Relaxed structures from a DFT study of these cases:
- (ethylcyclopentadienyl)(pyrrolyl)ruthenium adsorbed on a full inhibitor layer of butanethiol (bound by BuSH → C4H9S* + ½ H2; 6.1 per nm²) on bare Cu(111)
- the reaction Ru(EtCp)(NC4H4) → C11H12NRu* + H* (by C-H scission; Ru(EtCp)(NC4H4) = (ethylcyclopentadienyl)(pyrrolyl)ruthenium) at a full inhibitor layer of butanethiol (bound by BuSH → C4H9S* + ½ H2; 6.1 per nm²) on bare Cu(111)
- the reaction [C4H9S]* + Ru(EtCp)(NC4H4) → EtCp* + [C4H9S]Ru(NC4H4) (Ru(EtCp)(NC4H4) = (ethylcyclopentadienyl)(pyrrolyl)ruthenium) at a full inhibitor layer of butanethiol (bound by BuSH → C4H9S* + ½ H2; 6.1 per nm²) on bare Cu(111)
- (ethylcyclopentadienyl)(pyrrolyl)ruthenium adsorbed on a full inhibitor layer of butanethiol (bound by BuSH → C4H9S* + ½ H2; 6.1 per nm²), less one molecule per cell, on bare Cu(111)
- the reaction [C4H9S]* + Ru(EtCp)(NC4H4) → EtCp* + [C4H9S]Ru(NC4H4) (Ru(EtCp)(NC4H4) = (ethylcyclopentadienyl)(pyrrolyl)ruthenium) at a full inhibitor layer of butanethiol (bound by BuSH → C4H9S* + ½ H2; 6.1 per nm²), less one molecule per cell, on bare Cu(111)
- the reaction Ru(EtCp)(NC4H4) → C11H12NRu* + H* (by C-H scission; Ru(EtCp)(NC4H4) = (ethylcyclopentadienyl)(pyrrolyl)ruthenium) at a full inhibitor layer of butanethiol (bound by BuSH → C4H9S* + ½ H2; 6.1 per nm²), less one molecule per cell, on bare Cu(111)

They can include metastable forms and reference structures, such as a clean host or a free molecule. Learned potentials proposed many of the starting structures, and made any amorphous part.

A slab (C32Cu108H72S8), relaxed in r2SCAN+rVV10 with the first 54 atoms held:
220
Lattice="13.0813 0 0 -6.5407 11.3288 0 0 0 27.5" pbc="T T F"
Cu 2.907 0 6
Cu 7.267 0 6
Cu 11.628 0 6
Cu 0.727 1.259 6
Cu 5.087 1.259 6
Cu 9.448 1.259 6
Cu -1.454 2.518 6
Cu 2.907 2.518 6
Cu 7.267 2.518 6
Cu 0.727 3.776 6
Cu 5.087 3.776 6
Cu 9.448 3.776 6
Cu -1.454 5.035 6
Cu 2.907 5.035 6
Cu 7.267 5.035 6
Cu -3.634 6.294 6
Cu 0.727 6.294 6
Cu 5.087 6.294 6
Cu -1.454 7.553 6
Cu 2.907 7.553 6
Cu 7.267 7.553 6
Cu -3.634 8.811 6
Cu 0.727 8.811 6
Cu 5.087 8.811 6
Cu -5.814 10.07 6
Cu -1.453 10.07 6
Cu 2.907 10.07 6
Cu 1.454 0 8.055
Cu 5.814 0 8.055
Cu 10.174 0 8.055
Cu -0.727 1.259 8.055
Cu 3.634 1.259 8.055
Cu 7.994 1.259 8.055
Cu 1.454 2.518 8.055
Cu 5.814 2.518 8.055
Cu 10.174 2.518 8.055
Cu -0.727 3.776 8.055
Cu 3.634 3.776 8.055
Cu 7.994 3.776 8.055
Cu -2.907 5.035 8.055
Cu 1.454 5.035 8.055
Cu 5.814 5.035 8.055
Cu -0.727 6.294 8.055
Cu 3.634 6.294 8.055
Cu 7.994 6.294 8.055
Cu -2.907 7.553 8.055
Cu 1.454 7.553 8.055
Cu 5.814 7.553 8.055
Cu -5.087 8.811 8.055
Cu -0.727 8.811 8.055
Cu 3.634 8.811 8.055
Cu -2.907 10.07 8.055
Cu 1.454 10.07 8.055
Cu 5.814 10.07 8.055
Cu 2.16 1.233 10.125
Cu 6.53 1.233 10.137
Cu 10.89 1.255 10.141
Cu -0.014 2.507 10.079
Cu 4.375 2.496 10.107
Cu 8.724 2.521 10.104
Cu 2.185 3.746 10.067
Cu 6.538 3.753 10.09
Cu 10.89 3.759 10.116
Cu -0.027 5.019 10.101
Cu 4.369 5.02 10.102
Cu 8.693 5.019 10.12
Cu -2.196 6.273 10.09
Cu 2.19 6.29 10.094
Cu 6.539 6.299 10.095
Cu -0.005 7.536 10.078
Cu 4.364 7.536 10.096
Cu 8.71 7.552 10.079
Cu -2.193 8.799 10.121
Cu 2.178 8.799 10.129
Cu 6.527 8.815 10.137
Cu -4.355 10.086 10.116
Cu 0.003 10.061 10.116
Cu 4.361 10.078 10.094
Cu -2.18 11.296 10.135
Cu 2.179 11.312 10.107
Cu 6.542 11.317 10.105
Cu 2.897 2.528 12.103
Cu 7.274 2.556 12.119
Cu 0.774 3.784 12.104
Cu 2.907 4.979 12.101
Cu 7.234 5.027 12.145
Cu 0.757 6.244 12.101
Cu 5.089 6.316 12.135
Cu 9.397 6.328 12.089
Cu -1.472 7.464 12.095
Cu 7.252 7.51 12.147
Cu 0.774 8.746 12.142
Cu -3.632 8.823 12.139
Cu 5.072 8.8 12.146
Cu 2.93 10.099 12.144
Cu 5.097 11.276 12.149
Cu 2.888 0.046 12.234
Cu 5.111 1.238 12.191
Cu 0.728 1.304 12.173
Cu 9.466 1.273 12.154
Cu -1.43 2.581 12.155
Cu 5.081 3.701 12.156
Cu 9.44 3.777 12.189
Cu -1.37 5.025 12.181
Cu 2.904 7.421 12.172
Cu -1.445 10.047 12.18
Cu -5.806 10.133 12.156
Cu 0.747 11.251 12.175
S 7.998 1.218 13.916
S 12.26 1.228 13.917
S -2.816 5.041 13.902
S 5.662 5.031 13.934
S -0.652 8.749 13.885
S 3.495 8.728 13.914
S 7.95 8.789 13.903
S 4.098 0.573 14.11
H 2.946 2.647 14.643
H 4.662 2.716 15.017
C 3.77 2.094 15.107
H 7.599 4.191 15.113
H 5.313 7.677 15.096
H 0.981 0.294 15.216
H 7.465 5.955 15.234
H -3.378 7.792 15.22
H 1.215 9.424 15.224
H 9.998 1.265 15.262
H -1.296 3.823 15.314
C 6.909 5.016 15.304
C 4.705 8.56 15.305
C -3.973 8.701 15.344
H 5.351 9.441 15.266
H -3.312 9.57 15.262
H 2.649 11.033 15.343
C 9.029 0.784 15.391
C 0.301 1.133 15.388
H 0.881 2.058 15.391
C 0.137 9.45 15.399
H -0.201 10.488 15.443
C -2.31 4.198 15.468
H 10.101 3.344 15.587
H -1.714 5.974 16.523
H 0.114 7.628 16.531
H 11.957 0.065 16.591
H 2.614 1.084 16.604
C 3.463 1.768 16.558
H 8.145 2.293 16.635
C 6.188 4.864 16.633
H 3.324 7.561 16.613
C 3.963 8.453 16.625
C -4.767 8.705 16.636
C -0.248 8.658 16.632
H 7.338 0.743 16.707
C -0.522 0.979 16.656
C 8.325 1.21 16.663
H 11.847 1.808 16.713
H 5.676 3.896 16.657
C -2.41 5.138 16.653
H 5.402 5.623 16.711
H 9.666 5.571 16.683
H 7.642 7.84 16.655
H -1.338 8.601 16.707
H 3.291 9.312 16.725
H -5.415 9.589 16.66
H 4.899 0.214 16.892
H 3.139 2.699 17.046
H 5.489 1.816 17.286
C 4.611 1.165 17.353
H 7.933 4.237 17.729
H 5.583 7.56 17.731
C 7.124 4.969 17.832
H 7.608 5.952 17.829
H -3.227 7.807 17.838
C 4.901 8.412 17.827
H 1.414 9.319 17.822
H 5.537 9.304 17.818
H -3.201 9.558 17.837
H 1.041 0.138 17.878
C 9.118 0.858 17.916
C 0.315 0.956 17.933
H 10.107 1.317 17.859
C -3.872 8.691 17.871
C 0.324 9.283 17.902
H 2.753 11.106 17.942
H 0.906 1.876 17.997
H 10.313 3.522 18.025
H -1.097 4.048 17.97
C -2.131 4.413 17.969
H -0.013 10.322 17.974
C 4.238 0.949 18.815
H 3.368 0.294 18.906
H 0.269 7.493 19.124
C 12.554 0.807 19.193
C 8.426 1.298 19.198
H 8.301 2.384 19.224
H 5.945 3.758 19.186
C 6.4 4.751 19.153
C -2.376 5.286 19.192
H 9.661 5.609 19.234
H -1.755 6.182 19.166
H 3.52 7.433 19.185
H 7.766 7.827 19.245
C 4.153 8.324 19.15
C -0.068 8.532 19.166
C -4.659 8.7 19.175
H 5.402 11.229 19.158
H 7.431 0.852 19.281
H 11.875 1.655 19.316
H 3.983 1.897 19.296
H 5.6 5.485 19.286
H -1.153 8.527 19.297
H 3.505 9.192 19.297
H -5.292 9.588 19.25
H 5.054 0.496 19.382
H 7.077 4.836 20.005
H 4.843 8.279 19.996
H -3.996 8.688 20.043
H 0.101 0.753 20.084
H 8.998 1.007 20.082
H -2.155 4.75 20.117
H 0.373 8.989 20.055

A slab (C35Cu108H72S7), relaxed in r2SCAN+rVV10 with the first 54 atoms held:
222
Lattice="13.0813 0 0 -6.5407 11.3288 0 0 0 30" pbc="T T F"
Cu 2.907 0 6
Cu 7.267 0 6
Cu 11.628 0 6
Cu 0.727 1.259 6
Cu 5.087 1.259 6
Cu 9.448 1.259 6
Cu -1.454 2.518 6
Cu 2.907 2.518 6
Cu 7.267 2.518 6
Cu 0.727 3.776 6
Cu 5.087 3.776 6
Cu 9.448 3.776 6
Cu -1.454 5.035 6
Cu 2.907 5.035 6
Cu 7.267 5.035 6
Cu -3.634 6.294 6
Cu 0.727 6.294 6
Cu 5.087 6.294 6
Cu -1.454 7.553 6
Cu 2.907 7.553 6
Cu 7.267 7.553 6
Cu -3.634 8.811 6
Cu 0.727 8.811 6
Cu 5.087 8.811 6
Cu -5.814 10.07 6
Cu -1.453 10.07 6
Cu 2.907 10.07 6
Cu 1.454 0 8.056
Cu 5.814 0 8.056
Cu 10.174 0 8.056
Cu -0.727 1.259 8.056
Cu 3.634 1.259 8.056
Cu 7.994 1.259 8.056
Cu 1.454 2.518 8.056
Cu 5.814 2.518 8.056
Cu 10.174 2.518 8.056
Cu -0.727 3.776 8.056
Cu 3.634 3.776 8.056
Cu 7.994 3.776 8.056
Cu -2.907 5.035 8.056
Cu 1.454 5.035 8.056
Cu 5.814 5.035 8.056
Cu -0.727 6.294 8.056
Cu 3.634 6.294 8.056
Cu 7.994 6.294 8.056
Cu -2.907 7.553 8.056
Cu 1.454 7.553 8.056
Cu 5.814 7.553 8.056
Cu -5.087 8.811 8.056
Cu -0.727 8.811 8.056
Cu 3.634 8.811 8.056
Cu -2.907 10.07 8.056
Cu 1.454 10.07 8.056
Cu 5.814 10.07 8.056
Cu 6.534 1.243 10.116
Cu 10.902 1.249 10.124
Cu 2.163 1.265 10.128
Cu -0.005 2.518 10.075
Cu 4.365 2.492 10.132
Cu 8.717 2.515 10.108
Cu 6.524 3.736 10.122
Cu 10.895 3.748 10.113
Cu 2.192 3.774 10.097
Cu -0.023 5.04 10.119
Cu 4.334 4.994 10.125
Cu 8.732 5.016 10.102
Cu -2.19 6.299 10.092
Cu 2.181 6.276 10.116
Cu 6.541 6.289 10.089
Cu -0.015 7.534 10.076
Cu 4.355 7.541 10.072
Cu 8.715 7.538 10.095
Cu -2.201 8.816 10.13
Cu 2.175 8.799 10.112
Cu 6.534 8.802 10.136
Cu -0.004 10.044 10.11
Cu -4.366 10.072 10.078
Cu 4.362 10.068 10.11
Cu -2.186 11.313 10.095
Cu 2.179 11.315 10.101
Cu 6.54 11.307 10.096
Cu 2.857 0.029 12.116
Cu 0.697 1.278 12.145
Cu 9.516 1.25 12.117
Cu 0.728 3.793 12.075
Cu 7.264 4.993 12.076
Cu 5.098 6.236 12.069
Cu -3.641 6.317 12.131
Cu 0.732 6.274 12.136
Cu 2.934 7.488 12.117
Cu -1.518 7.581 12.131
Cu -3.665 8.823 12.141
Cu 0.736 8.763 12.143
Cu 5.112 8.755 12.148
Cu -5.799 10.112 12.143
Cu 0.714 11.248 12.121
Cu 5.085 1.225 12.164
Cu 2.888 2.531 12.153
Cu 7.253 2.525 12.189
Cu -1.405 2.559 12.176
Cu 5.099 3.749 12.218
Cu 9.447 3.723 12.178
Cu -1.46 5.043 12.151
Cu 2.876 5.05 12.232
Cu 7.249 7.434 12.171
Cu -1.438 10.036 12.183
Cu 2.898 10.099 12.153
Cu 5.117 11.252 12.161
S 8.149 1.292 13.876
S -0.085 7.48 13.911
S 7.902 8.743 13.902
S 3.655 8.861 13.899
S 12.057 1.196 14
S 10.131 4.992 13.95
S -2.096 11.244 13.974
C 3.141 3.051 14.246
C 2.258 4.175 14.297
H 2.85 2.016 14.374
H 1.174 4.132 14.356
H 5.729 6.596 14.419
C 4.466 3.545 14.489
C 3.04 5.333 14.533
H 7.144 4.509 14.613
H 5.333 2.928 14.669
C 4.398 4.936 14.701
H 2.655 6.328 14.696
H 0.994 0.275 14.998
H 0.764 9.451 15.045
H 0.931 2.044 15.136
H -0.877 5.356 15.124
C 0.352 1.127 15.242
H 9.756 2.478 15.197
H -1.389 3.65 15.193
C 5.512 5.819 15.168
H -3.499 7.604 15.193
H 6.032 1.198 15.271
C -1.723 4.686 15.305
C -4.032 8.548 15.338
H 5.599 8.646 15.298
H -3.315 9.371 15.261
C 8.803 2.012 15.448
C 0.573 8.421 15.357
C 4.654 9.177 15.424
H 4.866 10.247 15.411
C 5.371 0.366 15.515
C 6.791 5.069 15.487
H 1.539 7.966 15.573
H 8.098 2.79 15.745
H 7.597 5.75 15.765
H -0.536 10.843 15.758
H 5.168 6.363 16.055
H 9.758 0.271 16.242
H 6.636 4.361 16.307
H 3.777 1.52 16.385
H -1.249 8.927 16.394
C 8.96 0.964 16.529
H 3.508 7.729 16.523
H 8.042 0.372 16.612
C -0.217 1.036 16.648
C -0.348 8.326 16.56
C -4.814 8.587 16.637
C 4.445 0.699 16.664
C -2.352 4.945 16.661
H -2.721 5.975 16.695
H -0.691 7.293 16.677
H 7.581 7.734 16.673
C 3.917 8.735 16.675
H -5.443 9.486 16.66
H 12.353 0.079 16.785
H -0.984 1.809 16.771
H 9.85 4.305 16.792
H 3.058 9.389 16.853
H -2.736 11.166 16.88
H 1.614 0.426 17.603
H 1.365 2.159 17.576
C 0.85 1.202 17.724
H 5.815 1.989 17.703
H -0.95 3.709 17.735
H -0.524 5.402 17.711
H 5.658 8.035 17.719
H 0.791 9.769 17.68
H 10.184 2.201 17.797
C -1.374 4.717 17.811
H -3.23 7.716 17.811
C 0.374 8.767 17.831
C 5.228 1.088 17.917
C 9.272 1.6 17.881
C -3.914 8.57 17.867
C 4.814 8.704 17.909
H -3.278 9.46 17.854
H 1.235 8.108 17.988
H 8.468 2.3 18.141
H 5.252 9.694 18.076
H 5.952 0.301 18.155
H 3.718 11.213 18.755
H 3.608 2.133 18.91
C 9.444 0.572 18.989
H 3.665 7.241 19.018
H -1.333 9.466 18.979
C 0.266 1.137 19.129
C 4.32 1.33 19.115
C -0.505 8.759 19.073
H 1.994 11.306 19.117
C -2.034 4.897 19.172
H 7.78 7.614 19.234
H -0.935 7.769 19.243
C 4.073 8.246 19.158
C -4.695 8.521 19.172
H 12.853 0.177 19.305
H -0.483 1.919 19.281
H 10.242 4.172 19.312
H -2.473 5.893 19.267
H -5.371 9.376 19.256
H 3.742 0.432 19.353
H 3.238 8.911 19.389
H 9.672 1.044 19.947
H 1.037 1.259 19.892
H 4.891 1.604 20.004
H -1.32 4.768 19.988
H 4.733 8.22 20.027
H -4.028 8.536 20.037
H 0.066 9.032 19.964

A molecule (C8H13NRuS), relaxed in r2SCAN+rVV10:
24
C8H13NRuS
C -1.996 0.477 1.776
C -0.579 0.219 1.288
C 0.532 0.679 2.23
C 1.847 -0.024 1.953
S 2.286 -0.1 0.164
H -2.196 -0.092 2.686
H -2.138 1.535 2.005
H -2.729 0.19 1.022
H -0.506 0.858 0.346
H -0.465 -0.862 1.07
H 0.653 1.763 2.135
H 0.232 0.479 3.264
H 1.802 -1.057 2.308
H 2.675 0.468 2.464
Ru 0.352 -0.223 -0.922
N -1.377 -0.489 -2.259
C -0.623 0.606 -2.615
C 0.729 0.23 -2.945
C 0.795 -1.18 -2.753
C -0.517 -1.567 -2.298
H -1.068 1.588 -2.668
H 1.519 0.885 -3.277
H 1.645 -1.825 -2.908
H -0.872 -2.56 -2.067
